Simulation summary

Q: What does PBEsol ΔSCF on r²SCAN+rVV10 geometries give for an N atom (in C8H24N4Ta; bonded to 2 C and Ta; N-C 1.44 Å, N-Ta 2.06 Å) of reacted Ta(NMe2)5 (split into C8H24N4Ta (on Rh) and C2H6N (on Rh)) on bare Rh(111) (coverage 1.01 per nm²) (remark: its lab check passed, but had no case like this; other products may be lower; the hole is probably overscreened in this small cell; a charge-transfer final state, so the main line may lie higher)?
A: The nitrogen 1s electron binding energy below the Fermi level after calibration against a single experimental peak is 398.08 eV.